Computed values

Crystal	Symmetry	System	Method	Remark	Result
Sn2OF2	C2/m	+0.5% biaxial strain in the (001) plane	r²SCAN+rVV10	doubtful: the k-points may have missed a band edge, or a crossing of bands	hole mass (harmonic mean over directions) 0.936 m_e
ordered CoSn0.5Si0.5	Imm2	-3% biaxial strain in the (100) plane	WC	-	density of states within about 0.4 eV of the Fermi level 0.656 states/eV per atom